crystal, case, functional, remark, result
"Ge–H cleavage of GeH(GeH3)2-H by OH⁻ (germanium cluster model, aqueous)", "extra explicit H2O: 6, etchant: 1 mol/L, pathway: direct, no adduct", ωB97M-V/C-PCM//B3LYP-D4, "this method missed its lab check; no saddle was found, so a constrained structure stands in for it", "G_rel of the first TS (Ge-O forming, Ge-H breaking) at 25 °C, referenced to the free reactants 126.4 kJ/mol"
cleavage of the Ge–Ge bond in the Ge cluster model GeH(GeH3)F-GeH3 by aqueous HF2⁻, "with 3 extra explicit water molecules and 1 M etchant, via an associative route", LC-ωPBE-D3(BJ)/SMD//B3LYP-D4, "this method missed its lab check; no saddle was found, so a constrained structure stands in for it", "free energy of the Ge–F bond-forming transition state TS1 relative to the isolated reactants at 25 °C 43.1 kJ/mol; G_rel of the second TS (Ge–Ge bond rupture, 25 °C, zero at the isolated reactants) 155.0 kJ/mol"
H2O2-mediated oxidation of the SiGe model compound GeH(SiH3)F–H at the Ge–H bond in water, "3 additional explicit water molecules, 1 M etchant, stepwise oxidation", LC-ωPBE-D3(BJ)/SMD//B3LYP-D4, "this method missed its lab check; in ωB97M-V/SMD it lies below a neighboring minimum, so is no barrier from that side", "relative Gibbs free energy of TS1 (Ge-O bond forming and 2 H transfers, 25 °C, separated reactants set to zero) 61.8 kJ/mol"
the aqueous oxidation of the Si-Ge bond of SiH2(GeH3)-GeH3 (a cluster model of SiGe) by H2O2, "3 further explicit waters, etchant at 1 mol/L, multistep oxidation", PBE0-D3(BJ)/SMD//B3LYP-D4, "this method missed its lab check; in ωB97M-V/SMD it lies below a neighboring minimum, so is no barrier from that side", "relative Gibbs free energy of TS1 (Si-O bond forming and 2 H transfers, 25 °C, separated reactants set to zero) 93.1 kJ/mol"